DFT results

Ti5Al2C3 (R-3m), +2% uniaxial strain along [11-20], other dimensions held | vdW-DF-cx | density of electronic states g(E) within roughly 0.2 eV on either side of the Fermi level 0.343 states/eV per atom
LiCa2AgP2 (P-6m2) | GGA-PBEsol | effective mass of electrons 0.44 m_0
Ag7Ga3 (C2/m, no. 12) | r²SCAN | ρ 9.476 g/cm3 | avg. NN distance r_NN 2.802 Å | cell length a 14.53 Å | lattice constant b 4.138 Å | cell parameter along the c axis 5.726 Å | conventional unit cell angle β 101.0 °
Co2AlGa2 (P-3m1, no. 164), in the Co2AlSi2 lattice | GGA-PBEsol | density of electronic states g(E) within roughly 0.2 eV on either side of the Fermi level 0.723 states/eV per atom | G_VRH 95.44 GPa | isotropic Young's modulus in the Voigt–Reuss–Hill (VRH) scheme 251.8 GPa | stiffness matrix element C11 350.8 GPa | stiffness matrix element C12 169.8 GPa | stiffness matrix element C13 127.6 GPa
PuAl3 (Pm-3m) | HSE (remark: doubtful: the cells may be in different spin or electronic states, so their differences needn't come from the stated change) | density of electronic states g(E) within roughly 0.4 eV on either side of the Fermi level 0.541 states/eV per atom | highest spin moment of any atom 5.054 Bohr magnetons
MnFe2Ga3 (Cmmm) | PET-OMat-S (machine-learned potential) | ΔE_f -0.1 eV per atom
Cd3Hg2ZnTe6 (Cm) | Stillinger-Weber (force field) (remark: without LO-TO splitting) | highest phonon wavenumber at q = 0 (without LO–TO splitting) 254 cm⁻¹
CaAu4Sn (F-43m, no. 216) | HSE | theoretical band-gap energy 0.0 eV